{"compound": "Ag2BrCl3", "space_group": "Pm", "system": "sheet, 2 layers", "method": "HSE06+D3(BJ)", "density of states N(E) averaged over approximately E_F ± 0.2 eV [states/eV per atom]": 0.641}
{"compound": "AlAs₂Ti₆", "space_group": "P6̄2m", "system": "cadmium substituting for aluminum, 25% Cd", "method": "DFT-LDA", "density of states N(E) averaged over approximately E_F ± 0.4 eV [states/eV per atom]": 0.778}
{"compound": "CuO₅RuSr", "space_group": "C2/c", "system": "neutral copper vacancy, 32-atom cell", "method": "DFT (PBEsol)", "density of states N(E) averaged over approximately E_F ± 0.4 eV [states/eV per atom]": 0.612}
{"compound": "CCr₂Si₂Y₂", "space_group": "C2/m", "system": "neutral silicon vacancy, 28-atom cell", "method": "DFT (PBEsol)", "density of states N(E) averaged over approximately E_F ± 0.4 eV [states/eV per atom]": 0.624}